Computed values

B3LYP-D4/C-PCM with no outer waters predicts that [LaCl2(OH)(H2O)4]⁰(aq) (distorted pentagonal bipyramidal, singlet) has a O-H bond length of the most positive H of 0.971 Å, a zero-point energy of 279.6 kJ/mol and a coordination number of La of 7.
PBEsol ΔSCF on r2SCAN+rVV10 geometries predicts that a C atom (in C6MoO5; bonded to Mo, and to 3 Al of the surface) of reacted Mo(CO)6 (split into C6MoO5 (on Al) and O (on Al)) on bare Al(111) (coverage 0.91 per nm²) (remark: its lab check passed, but had no case like this; other products may be lower) has a core-level C 1s binding energy (from the Fermi level, calibrated to one measured line) of 281.84 eV.
LDA on r2SCAN+rVV10 geometries predicts that a shorted capacitor of polar (Pca21) Hf0.5Zr0.5O2 (001) between Mo(110) electrodes (8 cation planes thick, ordered alloy, bcc Mo strained to fit the film, abrupt single-domain model, polarization counted from cubic fluorite, with 1/6 O added for each outermost cation at its top interface, polarized away from the top interface) (remark: not checked against measurements) has an out-of-plane electric field in the film (negative if it opposes the polarization) of 1.1 MV/cm.
r2SCAN with a full core hole gives an O atom (neighbours In at 2.14 Å (which has 5 O), In at 2.19 Å (5 O), In at 2.24 Å (6 O), In at 2.28 Å (6 O)) in amorphous In-Zn oxide (In:Zn = 2:1) (defect-free, quenched sample 1, 1 eV broadening, energy scale calibrated to ZnO's measured peak) (remark: not checked against measurements; a learned potential made the glass) a peak cross-section of the O K-edge absorption (1st of 3 peaks) of 1.11 Mb, a peak cross-section of the O K-edge absorption (2nd of 3 peaks) of 0.85 Mb and a peak cross-section of the O K-edge absorption (3rd of 3 peaks) of 0.40 Mb.
transition-state theory with Eckart tunneling on ωB97M-V//ωB97X-D3(BJ) (ωB97X-V for some structures) gives the ligand redistribution Mo(CH3)F5(g) + Al(CH3)3(g) → Mo(CH3)2F4(g) + Al(CH3)2F(g) (remark: not checked against measurements; overstated, as the saddle lies below the reactants) a log10 of the rate constant in cm³ molecule⁻¹ s⁻¹ (100 °C, high-pressure limit) of -11.0, a log10 of the rate constant in cm³ molecule⁻¹ s⁻¹ (200 °C, high-pressure limit) of -11.9, a log10 of the rate constant in cm³ molecule⁻¹ s⁻¹ (300 °C, high-pressure limit) of -12.5 and a log10 of the rate constant in cm³ molecule⁻¹ s⁻¹ (400 °C, high-pressure limit) of -12.8.
PBEsol on r2SCAN+rVV10 geometries predicts that MgO (rock salt) with 4 of Mg substituted by Sc plus 2 Mg-site vacancies in 16 formula units (stress-free C2/m structure, most stable ordering found, pseudocubic frame with a ≤ b ≤ c) (remark: not checked against measurements) has a mean Born effective charge of Sc along a of 3.47 e, a mean Born effective charge of Sc along b of 3.47 e, a mean Born effective charge of Sc along c of 3.53 e, a mean Born effective charge of Mg along a of 2.06 e, a mean Born effective charge of Mg along b of 2.06 e and a mean Born effective charge of Mg along c of 2.05 e.
RPBE//r2SCAN+rVV10 gives the reaction P2(g) → P2* (adsorption of a growth species) on clean InP(111)A-(2×2) surface (surface supercell of 1.80 nm²) (remark: not checked against measurements) an adsorption energy (negative if bound) of -0.40 eV.
DD-r2SCAN predicts that a zirconium–vacancy defect pair (Zr_La–Va_O) in hexagonal lanthanum oxide (lowest-energy configuration for each charge state) (remark: the supercell may bias an open shell's anisotropy; not checked against measurements) has a slope of the formation energy with tensile biaxial strain in the (001) plane (charge +2, Fermi level at the valence band top) of 241 meV/%, a slope of the formation energy with tensile strain under uniaxial stress along [100] (charge +2, Fermi level at the valence band top, minimum over orientations) of 46 meV/% and a slope of the formation energy with tensile strain under uniaxial stress along [100] (charge +2, Fermi level at the valence band top, maximum over orientations) of 48 meV/%.